Computed values

intermetallic In3Sn (I4/mmm) was studied in PET-OMAD-S (machine-learned potential), where its V/N equals 25.9 Å^3/atom.

TaMo2ReS8 (tantalum molybdenum rhenium sulfide) (Pmm2) was studied in r2SCAN+D3(BJ), where its unit-cell edge length a equals 3.182 Å, its b equals 12.36 Å and its unit cell dimension c equals 5.512 Å.

Within SevenNet-l3i5 (machine-learned potential), InGa2Al2Sb5 (Cm) is found to have a formation enthalpy of -0.14 eV/atom.

Within DFT-LDA, the (11-20) facet of BeMgO2 (beryllium magnesium oxide) (P3m1) (9.1 Å thick film) (remark: doubtful: it includes the strain energy of another functional's geometry) is found to have a surface formation energy of 0.78 J/m^2.

Within mBJ, a cadmium-on-sodium substitution in NaSi2N3 (Cmc2_1) (25% Cd-doped) (remark: doubtful: the moment doesn't fit the electron count, so bands are partly filled on this k-mesh) is found to have a total magnetization of the cell of 0.526 Bohr magnetons and a highest spin moment of any atom of 0.191 Bohr magnetons.

Ti3Ag (Pm-3m) was studied in DFT (PBE) (remark: doubtful: it includes the strain energy of another functional's geometry), where its formation enthalpy equals 0.10 eV/atom.

Within DFT-LDA, a carbon-on-nitrogen substitution (next to 3 In and 3 Sc) in Sc3InN4 (scandium indium nitride) (R-3m) (substituted fraction x = 1/16) (remark: doubtful) is found to have a total magnetization of the cell of 0.000 Bohr magnetons and a highest spin moment of any atom of 0.000 Bohr magnetons.

Within DFT (PBEsol), a neutral missing cobalt atom in β-CoAl (32-atom cell, Al-rich growth conditions) is found to have a defect formation energy of 0.14 eV.

SiGe2N4 (010) (P2_1/m) (7.6 Å thick film) was studied in PET-OMat-S+D3(BJ) (machine-learned potential), where its surface formation energy equals 2.49 J/m^2.

Within HSE06 hybrid DFT, a sheet of SiC is found to have a valence band maximum below the vacuum level of 5.51 eV.

Within DFT-LDA, an iodine-on-sulfur substitution (site 3 of 4) in GeSb2S4 (R3m) (substituted fraction x = 1/16) (remark: doubtful: it includes the strain energy of another functional's geometry) is found to have a substitution energy of 1.09 eV.

Within PET-MAD-S 1.6 (machine-learned potential), Ga4Sb3P (P-43m) is found to have a V/N of 26.5 Å^3/atom.